## (110) alpha-TiPt surface, 4.7-Å-thick slab
r²SCAN results
WF: 4.65 eV

## tetragonal YZrAs (P4/nmm, tetragonal)
PET-OMAD-S (machine-learned potential) results
bulk elastic modulus: 92 GPa